Calculated properties

According to HSE06+D3(BJ), a neutral vacancy on the Ge sublattice in LaGeI [P-3m1] (24-atom cell, from the pure elements) (remark: doubtful: it includes the strain energy of another functional's geometry) has a ΔE_f of 0.79 eV. At the r2SCAN level, the (010) surface plane of CsBeBr3 [Cmc2_1] (7.1 Å film) shows an IP of 6.61 eV. According to HSE06, neutral antisite Mo on the W sublattice in WMo2Se2Te4 [P-6m2] (36-atom cell, from the pure elements) (remark: doubtful: it includes the strain energy of another functional's geometry) has a ΔE_f of -0.40 eV. At the r2SCAN level, a neutral Zn vacancy (next to 2 S and 2 Te) in Zn3S2Te [Imm2] (30-atom cell, from the pure elements) shows a ΔE_f of 2.48 eV. At the HSE06 level, CaCu2SiSe3Te [Cm] shows a V/N of 24.7 Å3/atom. At the rVV10 level, ScSb3Se6 [P1] shows a length of lattice vector a of 4.063 Å, a cell length b of 4.064 Å and a lattice parameter c of 19.27 Å. According to r2SCAN, neutral antisite Ti on the Ga sublattice (next to 8 Ga and 4 Ti) in TiNbGa6 [P4/mmm] (32-atom cell) has an average outward displacement of the defect's nearest neighbors of 0.004 Å and a max. displacement of host atoms of 0.088 Å. At the HSE06 level, CaPt3Ga2 [P6/mmm] shows a calculated bandgap of 0.00 eV. According to rVV10, a neutral vacancy on the Hf sublattice in HfTaSSe3 [P3m1] (24-atom cell) has a DOS within ~0.4 eV of E_F of 0.653 states/eV per atom. At the HSE06 level, Sc6AsS5 [C2/m] (remark: doubtful: it includes the strain energy of another functional's geometry) shows a formation energy of -1.97 eV per atom. According to WC, an As atom occupying a B lattice site in zinc-blende boron nitride (1 in 27) (remark: doubtful: it includes the strain energy of another functional's geometry) has an energy of substitution of 12.90 eV. At the PBEsol level, a Se atom occupying an I lattice site in layered antiperovskite Na4OI2 (1 in 10) shows a net spin magnetic moment per cell of 1 μ_B and a largest on-site spin moment of 0.232 μ_B.